Simulation summary

According to r²SCAN, Lu<sub>2</sub>AsTe [P6<sub>3</sub>/mmc, No. 194] has a DOS within ~0.4 eV of E<sub>F</sub> of 0.372 states/eV per atom.